First-principles data

| Formula | Space group | System | Theory | Result |
|---|---|---|---|---|
| cubic TaFe4Zn | #216 | - | HSE | density of states within about 0.4 eV of the Fermi level 0.547 states/eV per atom; spin polarisation near the Fermi level -38.05 %; largest spin moment on one atom 2.635 μB |
| orthorhombic Hf3Ti3Au2 | #51 | 2/2 SL | r²SCAN | density 11.81 g/cm³; mean distance to the nearest neighbour 2.868 Å; lattice constant a 4.368 Å; lattice constant b 7.995 Å; lattice constant c 8.637 Å; mean distance from Hf to its 12 nearest neighbours 3.039 Å |
| tetragonal RhCu3 | #139 | - | PET-OMat-S (machine-learned potential) | energy of formation 0.05 eV/atom |
| orthorhombic Co4NiPt | #31 | 2/2 SL | r²SCAN | net moment 1.42 μB/atom |
| D022 NbAl3 | I4/mmm | - | RPA@r2SCAN | energy of formation -0.46 eV/atom |
| monoclinic PtAuIn3 | #10 | 1/1 SL | LDA (VWN) | density of states within about 0.4 eV of the Fermi level 0.328 states/eV per atom |
| Ti2Ni2SiGe | Pmc21 | 4 + 4 superlattice | r²SCAN | energy of formation -0.79 eV/atom |
| tetragonal TiNi2SiGe | #107 | 1/1 SL | GGA-PBEsol | energy of formation -0.56 eV/atom |